Relaxed structures from a DFT study of the reaction N-H* + AlH3(NMe3) → N-AlH2(NMe3)* + H2 (first ligand exchange) on AlN(10-10), with one NH2 on each top Al and one H on each top N

They can include metastable forms, forms that only their symmetry keeps from distorting, and reference structures, such as a clean host or a free molecule. Many lattices were held, and may come from another functional. Learned potentials proposed many of the starting structures, and made any amorphous part.

A slab (49 Al, 3 C, 48 H and 61 N atoms), relaxed in r2SCAN+rVV10 with the first 72 atoms held:
161
Lattice="10.556 0 0 -4.6852 8.7729 0 0 0 32.5" pbc="T T F"
H 1.182 0.505 6
H 3.919 1.971 6
H 6.657 3.428 6
H -1.161 4.895 6
H 1.577 6.352 6
H 4.315 7.818 6
H 2.739 0.37 6.476
H 5.476 1.83 6.475
H 8.215 3.294 6.476
H 0.396 4.754 6.476
H 3.135 6.218 6.476
H 5.872 7.679 6.476
N 1.778 0.233 6.77
N 4.515 1.695 6.77
N 7.253 3.156 6.771
N -0.566 4.62 6.77
N 2.173 6.081 6.771
N 4.91 7.544 6.77
H 8.093 1.277 7.665
H 0.274 2.738 7.665
H 3.012 4.201 7.665
H 5.75 5.662 7.665
H -2.068 7.125 7.665
H 0.67 8.586 7.665
Al 1.391 0.721 8.49
Al 4.128 2.183 8.49
Al 6.866 3.645 8.49
Al -0.952 5.107 8.49
Al 1.786 6.569 8.49
Al 4.524 8.031 8.49
N 8.298 0.921 8.607
N 0.48 2.384 8.607
N 3.218 3.846 8.607
N 5.956 5.308 8.607
N -1.863 6.77 8.607
N 0.875 8.232 8.607
N 3.023 0.95 9.423
N 5.761 2.412 9.423
N -2.057 3.875 9.423
N 0.681 5.337 9.423
N 3.418 6.799 9.423
N -4.4 8.261 9.423
Al 6.633 0.752 9.457
Al 9.371 2.214 9.457
Al 1.553 3.676 9.457
Al 4.29 5.138 9.457
Al 7.028 6.6 9.457
Al -0.79 8.062 9.457
Al 0.003 0.001 11.213
N 6.924 0.212 11.232
Al 2.741 1.463 11.213
N -0.894 1.674 11.232
Al 5.479 2.925 11.213
N 1.843 3.136 11.232
Al -2.339 4.387 11.213
N 4.581 4.598 11.232
Al 0.398 5.849 11.213
N -3.237 6.06 11.232
Al 3.136 7.311 11.213
N -0.499 7.522 11.232
Al 5.278 0.001 12.131
N 1.648 0.213 12.116
Al 8.016 1.463 12.131
N 4.386 1.676 12.116
Al 0.198 2.925 12.131
N 7.124 3.138 12.116
Al 2.936 4.387 12.131
N -0.694 4.6 12.116
Al 5.673 5.849 12.131
N 2.043 6.062 12.116
Al -2.145 7.311 12.131
N 4.781 7.524 12.116
Al 1.369 0.731 13.906
N 8.294 0.944 13.918
Al 4.108 2.194 13.905
N 0.475 2.403 13.918
Al 6.847 3.656 13.906
N 3.214 3.868 13.917
Al -0.976 5.118 13.904
N 5.953 5.329 13.918
Al 1.765 6.582 13.904
N -1.868 6.792 13.918
Al 4.506 8.045 13.904
N 0.87 8.256 13.922
Al 6.65 0.732 14.823
N 3.015 0.943 14.804
Al -1.17 2.191 14.822
N 5.755 2.406 14.804
Al 1.565 3.656 14.812
N -2.064 3.866 14.808
Al 4.305 5.12 14.813
N 0.67 5.328 14.796
Al -3.511 6.578 14.822
N 3.415 6.795 14.797
Al -0.777 8.04 14.822
N -4.405 8.253 14.809
Al -0.01 0.018 16.588
N 6.93 0.217 16.612
Al 2.721 1.48 16.577
N 9.66 1.67 16.608
Al 5.471 2.949 16.577
N 1.845 3.14 16.601
Al -2.351 4.406 16.587
N 4.577 4.6 16.603
Al 0.381 5.872 16.57
N -3.232 6.061 16.608
Al 3.124 7.337 16.572
N -0.504 7.521 16.611
N 1.657 0.187 17.44
N 4.393 1.658 17.406
N 7.137 3.115 17.438
N -0.678 4.573 17.421
N 2.048 6.052 17.388
N 4.791 7.494 17.424
Al 0.214 2.894 17.531
Al 2.928 4.397 17.501
Al 5.691 5.818 17.533
Al 0.607 8.749 17.54
Al 8.026 1.438 17.558
Al -2.127 7.287 17.558
H 1.843 6.42 18.332
H 1.494 0.582 18.378
H 4.257 1.912 18.386
H 6.901 3.471 18.376
H -0.815 4.856 18.396
H 4.635 7.772 18.398
N 8.296 0.997 19.305
N 0.546 2.366 19.259
N 3.143 3.998 19.327
N 5.952 5.247 19.259
N -1.907 6.811 19.304
N 0.86 8.285 19.265
H 2.66 3.118 19.527
H 4.139 3.877 19.521
H -0.174 1.729 19.601
H 6.879 5.508 19.597
H 8.158 0.083 19.722
H -1.063 6.416 19.706
H 0.109 7.948 19.848
H 1.553 8.743 19.838
H 0.581 3.151 19.909
H 5.277 5.64 19.915
H 8.209 1.69 20.038
H 0.913 5.106 20.047
H -2.399 7.298 20.043
H 3.481 6.501 20.13
Al 2.396 5.41 20.715
H 3.615 2.217 21.251
H 5.024 3.307 21.337
C 4.151 2.933 21.878
H 1.859 6.207 22.052
N 3.27 4.057 22.248
H 1.55 2.842 22.276
H 4.908 5.312 22.659
H 4.494 2.408 22.779
C 2.087 3.517 22.947
H 1.438 4.348 23.223
C 4.019 4.935 23.169
H 3.382 5.775 23.445
H 2.392 2.96 23.844
H 4.327 4.374 24.062

A slab (49 Al, 3 C, 48 H and 61 N atoms), relaxed in r2SCAN+rVV10 with the first 72 atoms held:
161
Lattice="10.556 0 0 -4.6852 8.7729 0 0 0 32.5" pbc="T T F"
H 1.182 0.505 6
H 3.919 1.971 6
H 6.657 3.428 6
H -1.161 4.895 6
H 1.577 6.352 6
H 4.315 7.818 6
H 2.739 0.37 6.476
H 5.476 1.83 6.475
H 8.215 3.294 6.476
H 0.396 4.754 6.476
H 3.135 6.218 6.476
H 5.872 7.679 6.476
N 1.778 0.233 6.77
N 4.515 1.695 6.77
N 7.253 3.156 6.771
N -0.566 4.62 6.77
N 2.173 6.081 6.771
N 4.91 7.544 6.77
H 8.093 1.277 7.665
H 0.274 2.738 7.665
H 3.012 4.201 7.665
H 5.75 5.662 7.665
H -2.068 7.125 7.665
H 0.67 8.586 7.665
Al 1.391 0.721 8.49
Al 4.128 2.183 8.49
Al 6.866 3.645 8.49
Al -0.952 5.107 8.49
Al 1.786 6.569 8.49
Al 4.524 8.031 8.49
N 8.298 0.921 8.607
N 0.48 2.384 8.607
N 3.218 3.846 8.607
N 5.956 5.308 8.607
N -1.863 6.77 8.607
N 0.875 8.232 8.607
N 3.023 0.95 9.423
N 5.761 2.412 9.423
N -2.057 3.875 9.423
N 0.681 5.337 9.423
N 3.418 6.799 9.423
N -4.4 8.261 9.423
Al 6.633 0.752 9.457
Al 9.371 2.214 9.457
Al 1.553 3.676 9.457
Al 4.29 5.138 9.457
Al 7.028 6.6 9.457
Al -0.79 8.062 9.457
Al 0.003 0.001 11.213
N 6.924 0.212 11.232
Al 2.741 1.463 11.213
N -0.894 1.674 11.232
Al 5.479 2.925 11.213
N 1.843 3.136 11.232
Al -2.339 4.387 11.213
N 4.581 4.598 11.232
Al 0.398 5.849 11.213
N -3.237 6.06 11.232
Al 3.136 7.311 11.213
N -0.499 7.522 11.232
Al 5.278 0.001 12.131
N 1.648 0.213 12.116
Al 8.016 1.463 12.131
N 4.386 1.676 12.116
Al 0.198 2.925 12.131
N 7.124 3.138 12.116
Al 2.936 4.387 12.131
N -0.694 4.6 12.116
Al 5.673 5.849 12.131
N 2.043 6.062 12.116
Al -2.145 7.311 12.131
N 4.781 7.524 12.116
Al 1.37 0.733 13.906
N 8.295 0.943 13.918
Al 4.107 2.196 13.906
N 0.475 2.405 13.919
Al 6.846 3.657 13.906
N 3.213 3.868 13.919
Al -0.974 5.116 13.904
N 5.952 5.33 13.92
Al 1.766 6.581 13.902
N -1.867 6.791 13.918
Al 4.507 8.043 13.904
N 0.871 8.255 13.918
Al 6.648 0.736 14.813
N 3.016 0.945 14.805
Al -1.17 2.191 14.823
N 5.753 2.407 14.805
Al 1.569 3.653 14.821
N -2.064 3.865 14.804
Al 4.308 5.115 14.822
N 0.675 5.329 14.797
Al -3.511 6.578 14.824
N 3.413 6.79 14.796
Al -0.779 8.044 14.813
N -4.404 8.253 14.804
Al -0.001 0.021 16.582
N 6.926 0.22 16.601
Al 2.726 1.481 16.584
N -0.891 1.673 16.61
Al 5.469 2.947 16.587
N 1.848 3.136 16.611
Al 8.199 4.4 16.583
N 4.583 4.596 16.613
Al 0.372 5.869 16.564
N -3.232 6.059 16.612
Al 3.132 7.342 16.563
N -0.503 7.528 16.603
N 1.667 0.188 17.436
N 4.397 1.654 17.425
N 7.133 3.107 17.437
N -0.683 4.573 17.414
N 2.045 6.054 17.397
N 4.794 7.5 17.411
Al 8.036 1.443 17.548
Al 0.21 2.903 17.545
Al 2.941 4.381 17.533
Al 5.688 5.83 17.548
Al 0.603 8.76 17.493
Al -2.135 7.286 17.55
H 1.444 0.561 18.374
H 4.268 1.871 18.43
H 6.943 3.502 18.374
H -0.835 4.955 18.358
H 1.897 6.349 18.363
H 4.562 7.838 18.355
N 8.326 0.843 19.246
N 0.52 2.355 19.261
N 3.108 4.144 19.322
N 5.97 5.273 19.265
N -1.791 6.716 19.25
N 0.844 8.313 19.314
H 0.377 7.425 19.514
H 1.842 8.204 19.515
H 9.277 0.883 19.595
H 1.371 2.764 19.64
H 5.113 4.87 19.645
H -2.349 5.947 19.604
H 3.497 3.326 19.785
H 6.306 5.947 19.943
H 7.713 1.052 20.032
H -0.206 2.475 19.958
H 2.6 4.699 19.998
H -1.623 7.341 20.036
H 4.2 1.809 20.09
Al 4.93 0.661 20.982
H 6.453 0.898 21.484
H -0.684 8.242 21.57
H 4.642 3.693 21.733
H 2.542 2.521 21.792
H 6.034 3.053 22.621
C 4.951 3.183 22.647
H 2.392 1.018 22.717
N 4.309 1.864 22.713
C 2.85 2.009 22.705
H 4.675 3.798 23.515
H 2.505 2.585 23.576
H 5.817 1.035 23.907
C 4.734 1.166 23.932
H 4.261 0.184 23.963
H 4.455 1.737 24.829

A slab (49 Al, 3 C, 48 H and 61 N atoms), relaxed in r2SCAN+rVV10 with the first 72 atoms held:
161
Lattice="10.556 0 0 -4.6852 8.7729 0 0 0 32.5" pbc="T T F"
H 1.182 0.505 6
H 3.919 1.971 6
H 6.657 3.428 6
H -1.161 4.895 6
H 1.577 6.352 6
H 4.315 7.818 6
H 2.739 0.37 6.476
H 5.476 1.83 6.475
H 8.215 3.294 6.476
H 0.396 4.754 6.476
H 3.135 6.218 6.476
H 5.872 7.679 6.476
N 1.778 0.233 6.77
N 4.515 1.695 6.77
N 7.253 3.156 6.771
N -0.566 4.62 6.77
N 2.173 6.081 6.771
N 4.91 7.544 6.77
H 8.093 1.277 7.665
H 0.274 2.738 7.665
H 3.012 4.201 7.665
H 5.75 5.662 7.665
H -2.068 7.125 7.665
H 0.67 8.586 7.665
Al 1.391 0.721 8.49
Al 4.128 2.183 8.49
Al 6.866 3.645 8.49
Al -0.952 5.107 8.49
Al 1.786 6.569 8.49
Al 4.524 8.031 8.49
N 8.298 0.921 8.607
N 0.48 2.384 8.607
N 3.218 3.846 8.607
N 5.956 5.308 8.607
N -1.863 6.77 8.607
N 0.875 8.232 8.607
N 3.023 0.95 9.423
N 5.761 2.412 9.423
N -2.057 3.875 9.423
N 0.681 5.337 9.423
N 3.418 6.799 9.423
N -4.4 8.261 9.423
Al 6.633 0.752 9.457
Al 9.371 2.214 9.457
Al 1.553 3.676 9.457
Al 4.29 5.138 9.457
Al 7.028 6.6 9.457
Al -0.79 8.062 9.457
Al 0.003 0.001 11.213
N 6.924 0.212 11.232
Al 2.741 1.463 11.213
N -0.894 1.674 11.232
Al 5.479 2.925 11.213
N 1.843 3.136 11.232
Al -2.339 4.387 11.213
N 4.581 4.598 11.232
Al 0.398 5.849 11.213
N -3.237 6.06 11.232
Al 3.136 7.311 11.213
N -0.499 7.522 11.232
Al 5.278 0.001 12.131
N 1.648 0.213 12.116
Al 8.016 1.463 12.131
N 4.386 1.676 12.116
Al 0.198 2.925 12.131
N 7.124 3.138 12.116
Al 2.936 4.387 12.131
N -0.694 4.6 12.116
Al 5.673 5.849 12.131
N 2.043 6.062 12.116
Al -2.145 7.311 12.131
N 4.781 7.524 12.116
Al 1.372 0.734 13.904
N 8.293 0.943 13.918
Al 4.107 2.194 13.906
N 0.476 2.406 13.919
Al 6.845 3.657 13.905
N 3.212 3.866 13.918
Al -0.972 5.119 13.905
N 5.95 5.33 13.92
Al 1.763 6.579 13.904
N -1.866 6.792 13.916
Al 4.503 8.042 13.905
N 0.87 8.253 13.918
Al 6.645 0.732 14.815
N 3.017 0.943 14.808
Al -1.172 2.196 14.815
N 5.753 2.406 14.805
Al 1.569 3.653 14.824
N -2.065 3.868 14.803
Al 4.303 5.113 14.821
N 0.675 5.328 14.804
Al -3.509 6.58 14.817
N 3.41 6.789 14.8
Al -0.776 8.04 14.821
N -4.404 8.255 14.8
Al -0.003 0.033 16.571
N 6.919 0.215 16.603
Al 2.728 1.482 16.587
N 9.657 1.681 16.604
Al 5.47 2.944 16.584
N 1.847 3.135 16.613
Al -2.353 4.406 16.581
N 4.581 4.592 16.611
Al 0.384 5.864 16.582
N -3.231 6.061 16.603
Al 3.111 7.329 16.57
N -0.503 7.518 16.605
N 1.663 0.187 17.436
N 4.402 1.65 17.429
N 7.134 3.119 17.43
N -0.686 4.573 17.423
N 2.054 6.031 17.432
N 4.786 7.514 17.386
Al 8.017 1.452 17.514
Al 0.21 2.902 17.543
Al 5.684 5.838 17.512
Al 0.601 8.74 17.534
Al 2.954 4.362 17.558
Al -2.135 7.281 17.551
H 1.425 0.542 18.374
H 4.24 1.927 18.402
H 6.937 3.474 18.38
H -0.833 4.918 18.379
H 1.889 6.431 18.368
H 4.649 7.767 18.366
N 0.895 8.169 19.243
N 8.225 0.985 19.318
N 0.456 2.336 19.262
N 3.186 3.9 19.306
N 5.909 5.403 19.257
N -1.865 6.733 19.272
H 7.783 0.086 19.522
H 9.212 0.907 19.576
H 1.378 2.568 19.627
H -2.291 5.889 19.637
H 0.245 7.46 19.573
H 4.008 3.483 19.727
H 5.064 5.101 19.725
H 6.391 6.054 19.862
H 5.681 0.086 19.982
H -0.223 2.637 19.959
H 2.633 4.322 20.042
H -1.774 7.39 20.036
H 5.956 2.218 20.308
H 8.491 3.348 20.687
Al 7.471 2.094 20.927
H 5.449 4.429 21.788
H 7.809 0.864 21.931
H 7.094 5.039 22.026
C 6.283 4.473 22.489
H 4.834 2.28 22.607
N 6.749 3.113 22.767
C 5.653 2.316 23.327
H -1.871 3.733 23.276
H 5.959 4.979 23.41
H 6.009 1.299 23.504
C 7.867 3.158 23.715
H 8.214 2.141 23.903
H 5.29 2.749 24.27
H 7.561 3.627 24.662

A slab (49 Al, 3 C, 48 H and 61 N atoms), relaxed in r2SCAN+rVV10 with the first 72 atoms held:
161
Lattice="10.556 0 0 -4.6852 8.7729 0 0 0 32.5" pbc="T T F"
H 1.182 0.505 6
H 3.919 1.971 6
H 6.657 3.428 6
H -1.161 4.895 6
H 1.577 6.352 6
H 4.315 7.818 6
H 2.739 0.37 6.476
H 5.476 1.83 6.475
H 8.215 3.294 6.476
H 0.396 4.754 6.476
H 3.135 6.218 6.476
H 5.872 7.679 6.476
N 1.778 0.233 6.77
N 4.515 1.695 6.77
N 7.253 3.156 6.771
N -0.566 4.62 6.77
N 2.173 6.081 6.771
N 4.91 7.544 6.77
H 8.093 1.277 7.665
H 0.274 2.738 7.665
H 3.012 4.201 7.665
H 5.75 5.662 7.665
H -2.068 7.125 7.665
H 0.67 8.586 7.665
Al 1.391 0.721 8.49
Al 4.128 2.183 8.49
Al 6.866 3.645 8.49
Al -0.952 5.107 8.49
Al 1.786 6.569 8.49
Al 4.524 8.031 8.49
N 8.298 0.921 8.607
N 0.48 2.384 8.607
N 3.218 3.846 8.607
N 5.956 5.308 8.607
N -1.863 6.77 8.607
N 0.875 8.232 8.607
N 3.023 0.95 9.423
N 5.761 2.412 9.423
N -2.057 3.875 9.423
N 0.681 5.337 9.423
N 3.418 6.799 9.423
N -4.4 8.261 9.423
Al 6.633 0.752 9.457
Al 9.371 2.214 9.457
Al 1.553 3.676 9.457
Al 4.29 5.138 9.457
Al 7.028 6.6 9.457
Al -0.79 8.062 9.457
Al 0.003 0.001 11.213
N 6.924 0.212 11.232
Al 2.741 1.463 11.213
N -0.894 1.674 11.232
Al 5.479 2.925 11.213
N 1.843 3.136 11.232
Al -2.339 4.387 11.213
N 4.581 4.598 11.232
Al 0.398 5.849 11.213
N -3.237 6.06 11.232
Al 3.136 7.311 11.213
N -0.499 7.522 11.232
Al 5.278 0.001 12.131
N 1.648 0.213 12.116
Al 8.016 1.463 12.131
N 4.386 1.676 12.116
Al 0.198 2.925 12.131
N 7.124 3.138 12.116
Al 2.936 4.387 12.131
N -0.694 4.6 12.116
Al 5.673 5.849 12.131
N 2.043 6.062 12.116
Al -2.145 7.311 12.131
N 4.781 7.524 12.116
Al 1.369 0.732 13.906
N 8.295 0.942 13.918
Al 4.107 2.195 13.906
N 0.475 2.405 13.918
Al 6.846 3.657 13.906
N 3.214 3.868 13.92
Al -0.974 5.117 13.905
N 5.952 5.33 13.919
Al 1.765 6.58 13.903
N -1.867 6.791 13.917
Al 4.505 8.042 13.906
N 0.871 8.254 13.917
Al 6.649 0.734 14.813
N 3.016 0.944 14.805
Al -1.17 2.192 14.822
N 5.754 2.405 14.803
Al 1.568 3.653 14.82
N -2.064 3.866 14.806
Al 4.309 5.116 14.822
N 0.675 5.329 14.801
Al -3.511 6.579 14.822
N 3.411 6.79 14.802
Al -0.777 8.043 14.812
N -4.405 8.254 14.806
Al -0.003 0.023 16.585
N 6.924 0.217 16.602
Al 2.72 1.481 16.583
N -0.892 1.675 16.609
Al 5.474 2.948 16.581
N 1.845 3.136 16.608
Al 8.197 4.402 16.585
N 4.59 4.597 16.612
Al 0.377 5.867 16.572
N -3.233 6.061 16.607
Al 3.126 7.336 16.572
N -0.498 7.527 16.599
N 1.667 0.184 17.435
N 4.394 1.656 17.419
N 7.132 3.109 17.434
N -0.687 4.575 17.42
N 2.05 6.037 17.417
N 4.789 7.506 17.414
Al 8.033 1.445 17.546
Al 0.21 2.903 17.546
Al 2.957 4.364 17.534
Al 5.69 5.836 17.548
Al -2.131 7.282 17.545
Al 0.601 8.762 17.495
H 1.456 0.544 18.38
H 4.265 1.92 18.402
H 6.938 3.483 18.379
H -0.828 4.946 18.368
H 1.907 6.339 18.382
H 4.573 7.821 18.369
N 8.294 0.885 19.265
N 0.525 2.363 19.258
N 3.198 4.038 19.298
N 5.999 5.337 19.275
N -1.765 6.749 19.256
N 0.837 8.338 19.306
H 0.365 7.459 19.536
H 1.831 8.243 19.531
H 9.243 0.91 19.623
H 1.44 2.612 19.623
H -2.287 5.967 19.635
H 3.843 3.388 19.734
H 5.166 4.963 19.722
H 6.385 6.034 19.9
H 7.686 1.244 19.996
H -0.155 2.518 19.992
H 2.586 4.407 20.013
H -1.732 7.472 19.973
H 5.483 2.147 20.296
H 3.322 0.515 20.652
Al 4.915 0.741 20.915
H 2.591 2.608 21.939
H 3.992 3.706 21.911
H 1.126 8.612 21.922
C 3.457 2.963 22.504
N 4.347 1.834 22.778
H 6.085 3.005 22.755
H 2.759 0.518 23.141
C 5.571 2.315 23.428
H 3.113 3.435 23.436
C 3.664 0.866 23.643
H 6.225 1.465 23.626
H 4.324 0.014 23.813
H 5.341 2.832 24.371
H 3.394 1.321 24.607

A slab (49 Al, 3 C, 48 H and 61 N atoms), relaxed in r2SCAN+rVV10 with the first 72 atoms held:
161
Lattice="10.556 0 0 -4.6852 8.7729 0 0 0 32.5" pbc="T T F"
H 1.182 0.505 6
H 3.92 1.971 6
H 6.657 3.428 6
H -1.161 4.895 6
H 1.577 6.352 6
H 4.315 7.818 6
H 2.739 0.37 6.476
H 5.476 1.83 6.475
H 8.215 3.294 6.476
H 0.396 4.754 6.476
H 3.135 6.218 6.476
H 5.872 7.679 6.476
N 1.778 0.233 6.77
N 4.515 1.695 6.77
N 7.253 3.156 6.77
N -0.566 4.62 6.77
N 2.173 6.081 6.771
N 4.91 7.544 6.77
H 8.093 1.277 7.665
H 0.274 2.738 7.665
H 3.012 4.201 7.665
H 5.75 5.662 7.665
H -2.068 7.125 7.665
H 0.67 8.586 7.665
Al 1.391 0.721 8.49
Al 4.128 2.183 8.49
Al 6.866 3.645 8.49
Al -0.952 5.107 8.49
Al 1.786 6.569 8.49
Al 4.524 8.031 8.49
N 8.298 0.921 8.608
N 0.48 2.384 8.607
N 3.218 3.846 8.607
N 5.956 5.308 8.607
N -1.863 6.77 8.607
N 0.875 8.232 8.607
N 3.023 0.95 9.423
N 5.761 2.412 9.423
N -2.057 3.875 9.423
N 0.681 5.337 9.423
N 3.418 6.799 9.423
N -4.4 8.261 9.423
Al 6.633 0.752 9.457
Al 9.371 2.214 9.457
Al 1.553 3.676 9.457
Al 4.29 5.138 9.457
Al 7.028 6.6 9.457
Al -0.79 8.062 9.457
Al 0.003 0.001 11.213
N 6.924 0.212 11.232
Al 2.741 1.463 11.213
N -0.894 1.674 11.232
Al 5.479 2.925 11.213
N 1.844 3.136 11.232
Al -2.339 4.387 11.213
N 4.581 4.598 11.232
Al 0.398 5.849 11.213
N -3.237 6.06 11.232
Al 3.136 7.311 11.213
N -0.499 7.522 11.232
Al 5.278 0.001 12.131
N 1.648 0.214 12.116
Al 8.016 1.463 12.131
N 4.386 1.676 12.116
Al 0.198 2.925 12.131
N 7.124 3.138 12.116
Al 2.936 4.387 12.131
N -0.694 4.6 12.116
Al 5.673 5.849 12.131
N 2.043 6.062 12.116
Al -2.145 7.311 12.131
N 4.781 7.524 12.116
Al 1.369 0.734 13.906
N 8.293 0.943 13.92
Al 4.108 2.195 13.905
N 0.475 2.407 13.92
Al 6.844 3.654 13.905
N 3.214 3.868 13.919
Al -0.973 5.119 13.902
N 5.951 5.329 13.918
Al 1.768 6.581 13.904
N -1.868 6.793 13.918
Al 4.503 8.044 13.906
N 0.872 8.254 13.918
Al 6.647 0.73 14.824
N 3.015 0.945 14.804
Al -1.17 2.19 14.823
N 5.753 2.404 14.805
Al 1.569 3.654 14.821
N -2.063 3.867 14.798
Al 4.306 5.117 14.823
N 0.673 5.329 14.798
Al 7.038 6.583 14.813
N 3.414 6.792 14.804
Al -0.775 8.046 14.814
N -4.407 8.258 14.807
Al 10.54 0.021 16.588
N 6.924 0.211 16.612
Al 2.731 1.484 16.582
N -0.891 1.675 16.613
Al 5.46 2.939 16.583
N 1.845 3.134 16.61
Al 8.19 4.407 16.566
N 4.584 4.597 16.609
Al 0.392 5.88 16.566
N -3.241 6.067 16.601
Al 3.13 7.332 16.582
N -0.5 7.53 16.604
N 1.655 0.194 17.425
N 4.393 1.645 17.437
N 7.132 3.114 17.413
N -0.692 4.591 17.403
N 2.056 6.038 17.412
N 4.797 7.498 17.437
Al 8.024 1.442 17.549
Al 0.204 2.917 17.533
Al 2.949 4.368 17.543
Al 5.681 5.824 17.548
Al -2.139 7.3 17.494
Al 0.609 8.754 17.551
H 1.579 0.444 18.425
H 4.207 2.033 18.376
H 6.984 3.492 18.359
H -0.855 4.882 18.368
H 1.826 6.378 18.356
H 4.574 7.874 18.374
N 0.903 8.152 19.25
N 8.338 0.898 19.264
N 0.322 2.626 19.32
N 3.246 3.824 19.263
N 6.03 5.264 19.25
N -1.898 6.865 19.316
H -2.384 5.99 19.532
H -0.903 6.737 19.513
H 9.165 1.362 19.64
H 5.476 4.493 19.607
H 1.856 8.195 19.596
H 2.446 3.34 19.661
H 0.882 1.903 19.764
H 3.552 4.508 19.945
H 7.6 0.998 19.952
H 0.143 3.359 19.994
H 6.154 5.923 20.018
H 0.296 8.344 20.042
H 2.024 0.621 20.086
Al -2.436 8.041 20.968
H -3.706 7.102 21.336
H 0.094 1.452 21.728
H -0.979 7.873 21.663
H 2.349 2.283 21.883
C 0.259 0.857 22.628
H 5.522 8.726 22.56
N 1.674 0.479 22.719
H 3.564 1.38 22.803
C 2.514 1.68 22.778
H -0.049 1.442 23.507
H 2.284 2.281 23.67
H -3.4 7.527 23.84
C -2.798 8.434 23.918
H -1.746 8.154 23.977
H 1.6 0.211 24.825

A slab (48 Al, 36 H and 60 N atoms), relaxed in r2SCAN+rVV10 with the first 72 atoms held:
144
Lattice="10.556 0 0 -4.6852 8.7729 0 0 0 32.5" pbc="T T F"
H 1.182 0.505 6
H 3.92 1.971 6
H 6.657 3.428 6
H -1.161 4.895 6
H 1.577 6.352 6
H 4.315 7.818 6
H 2.739 0.37 6.476
H 5.476 1.83 6.475
H 8.215 3.294 6.476
H 0.396 4.754 6.476
H 3.135 6.218 6.476
H 5.872 7.679 6.476
N 1.778 0.233 6.77
N 4.515 1.695 6.77
N 7.253 3.156 6.77
N -0.566 4.62 6.77
N 2.173 6.081 6.771
N 4.91 7.544 6.77
H 8.093 1.277 7.665
H 0.274 2.738 7.665
H 3.012 4.201 7.665
H 5.75 5.662 7.665
H -2.068 7.125 7.665
H 0.67 8.586 7.665
Al 1.391 0.721 8.49
Al 4.128 2.183 8.49
Al 6.866 3.645 8.49
Al -0.952 5.107 8.49
Al 1.786 6.569 8.49
Al 4.524 8.031 8.49
N 8.298 0.921 8.608
N 0.48 2.384 8.607
N 3.218 3.846 8.607
N 5.956 5.308 8.607
N -1.863 6.77 8.607
N 0.875 8.232 8.607
N 3.023 0.95 9.423
N 5.761 2.412 9.423
N -2.057 3.875 9.423
N 0.681 5.337 9.423
N 3.418 6.799 9.423
N -4.4 8.261 9.423
Al 6.633 0.752 9.457
Al 9.371 2.214 9.457
Al 1.553 3.676 9.457
Al 4.29 5.138 9.457
Al 7.028 6.6 9.457
Al -0.79 8.062 9.457
Al 0.003 0.001 11.213
N 6.924 0.212 11.232
Al 2.741 1.463 11.213
N -0.894 1.674 11.232
Al 5.479 2.925 11.213
N 1.844 3.136 11.232
Al -2.339 4.387 11.213
N 4.581 4.598 11.232
Al 0.398 5.849 11.213
N -3.237 6.06 11.232
Al 3.136 7.311 11.213
N -0.499 7.522 11.232
Al 5.278 0.001 12.131
N 1.648 0.214 12.116
Al 8.016 1.463 12.131
N 4.386 1.676 12.116
Al 0.198 2.925 12.131
N 7.124 3.138 12.116
Al 2.936 4.387 12.131
N -0.694 4.6 12.116
Al 5.673 5.849 12.131
N 2.043 6.062 12.116
Al -2.145 7.311 12.131
N 4.781 7.524 12.116
Al 1.369 0.734 13.904
N 8.294 0.943 13.92
Al 4.107 2.195 13.905
N 0.476 2.406 13.92
Al 6.845 3.656 13.905
N 3.213 3.867 13.92
Al -0.972 5.118 13.905
N 5.95 5.329 13.917
Al 1.766 6.581 13.905
N -1.867 6.792 13.918
Al 4.503 8.043 13.905
N 0.872 8.255 13.918
Al 6.648 0.731 14.82
N 3.014 0.943 14.804
Al -1.169 2.193 14.823
N 5.754 2.405 14.803
Al 1.567 3.655 14.823
N -2.064 3.866 14.801
Al 4.305 5.117 14.82
N 0.675 5.329 14.801
Al -3.515 6.58 14.817
N 3.412 6.792 14.803
Al -0.774 8.043 14.817
N -4.406 8.256 14.804
Al 10.541 0.021 16.579
N 6.926 0.214 16.608
Al 2.731 1.486 16.578
N -0.891 1.676 16.614
Al 5.461 2.943 16.578
N 1.843 3.135 16.614
Al 8.2 4.409 16.574
N 4.581 4.599 16.608
Al 0.385 5.873 16.575
N 7.312 6.063 16.602
Al 3.127 7.334 16.579
N -0.495 7.531 16.603
N 1.659 0.189 17.422
N 4.392 1.651 17.428
N 7.129 3.118 17.42
N -0.684 4.576 17.417
N 2.054 6.045 17.421
N 4.795 7.505 17.429
Al 8.023 1.444 17.543
Al 0.206 2.912 17.546
Al 2.948 4.37 17.543
Al 5.678 5.829 17.541
Al -2.125 7.275 17.524
Al 0.608 8.759 17.541
H -0.904 4.991 18.336
H 1.527 0.433 18.405
H 4.21 2.048 18.364
H 6.984 3.486 18.369
H 1.829 6.372 18.369
H 4.567 7.875 18.365
N -1.852 6.771 19.237
N 8.345 0.912 19.265
N 0.392 2.566 19.328
N 3.217 3.808 19.265
N 5.947 5.3 19.269
N 0.901 8.243 19.269
H 9.185 1.358 19.628
H 2.375 3.369 19.635
H 5.4 4.524 19.622
H 1.852 8.276 19.618
H -0.997 6.952 19.744
H 0.825 1.797 19.818
H -2.473 6.161 19.75
H 3.513 4.494 19.95
H 7.617 1.054 19.956
H 0.039 3.216 20.019
H 6.014 5.983 20.014
H 0.297 8.573 20.014
